First-principles data

At the r²SCAN+rVV10 level, AlN(0001), with NH2 on three in four of the top Al atoms and NH3 on the rest (remark: the slab has an unscreened polarization field; this level lies at the slab's back; a thin slab's edges, which may be those of its other face) shows a vacuum-aligned conduction band minimum of -2.34 eV.